First-principles data

compound, case, theory, work function [eV]
ThAu2In, "(110) surface slab, about 12 Å thick, with Ag for the outermost Au", BEEF-vdW, 4.03